Simulation summary

Formula	Space group	System	Functional	net magnetic moment of the vacancy supercell relative to the pristine supercell [μ_B]
InAlO$_{3}$	P6$_{3}$/mmc, no. 194	neutral O-site vacancy (V$_\text{O}$)	DFT-r2SCAN	0.00
Cu3TaTe4	P-43m	neutral Te vacancy	DFT-r2SCAN	0.00
NbPdTe5	Pmma	neutral Nb vacancy	r2SCAN+rVV10	0.00
Rh2InAs	P21/c	neutral In vacancy	DFT-r2SCAN	0.00
Cu$_{5}$Nb$_{4}$O$_{12}$	C2/m, no. 12	neutral O-site vacancy (V$_\text{O}$)	DFT-r2SCAN	-2
SrMnO$_{3}$	Pm$\bar{3}$m, no. 221	neutral O-site vacancy (V$_\text{O}$)	DFT-r2SCAN	0.00
Y$_{3}$Bi$_{2}$Se	P$\bar{3}$m1, no. 164	neutral Se-site vacancy (V$_\text{Se}$)	r2SCAN+rVV10	0.00
Na$_{2}$Ag$_{3}$MgTe$_{4}$	P$\bar{3}$m1, no. 164	neutral Na-site vacancy (V$_\text{Na}$)	DFT-r2SCAN	0.00
sulvanite-type Cu3VTe4	P-43m	neutral Cu vacancy	r2SCAN+rVV10	0.00
Ti4SiN3	P63/mmc	neutral N vacancy	DFT-r2SCAN	0.00
Cs$_{8}$PbSn$_{3}$Te$_{12}$	P1, no. 1	neutral Te-site vacancy (V$_\text{Te}$)	HSE06+D3	0.00
Mn$_{3}$In$_{2}$Te$_{3}$O$_{18}$	R32, no. 155	neutral O-site vacancy (V$_\text{O}$)	DFT-r2SCAN	0.00